Simulation summary

We ran r2SCAN+DMFT at 600 K with a fixed double counting, paramagnetic on Ti₄Mn₃Fe (#229) (double counting: fixed, bands: r2scan, kelvin: 600) and found that its PM-state E_gap (DMFT) is 0.0 eV, its DMFT quasiparticle mass enhancement m*/mb is 1.35, its Sommerfeld coefficient γ per formula unit from DMFT is 19.8 mJ/(mol K²), its maximum persistent local magnetic moment along one axis in the paramagnetic state (DMFT) is 0.42 μ_B and its max. local √⟨m_z²⟩ (DMFT) is 1.89 μ_B. We ran r2SCAN+U on CoTiO₃F (#9) and found that its bulk elastic modulus is 190 GPa. When Mn₄Rh₃Pt (#139) is calculated with r2SCAN+rVV10, the mean atomic volume is 13.8 Å^3/atom. We ran r²SCAN on CuZr₂N₃ (#166) and found that its magnetic moment is 0.00 μB/atom. We ran r2SCAN+rVV10 on SbSiSe₄ (#12) (ISPIN = 1) and found that its calculated VBM–CBM gap is 1.66 eV. When a TaCuSi(101) slab (#62) is calculated with r²SCAN, the WF is 4.88 eV. When Ti₂SnO₅ (#147) is calculated with r2SCAN+rVV10, the mean atomic volume is 13.2 Å^3/atom. When Ca2ScAsS2 (I4/mmm) is calculated with the RPA on formation and cohesion (on r2SCAN's orbitals), the RPA formation energy is -2.05 eV atom⁻¹ and the atomisation energy per atom within the random phase approximation (RPA) is 4.60 eV atom⁻¹.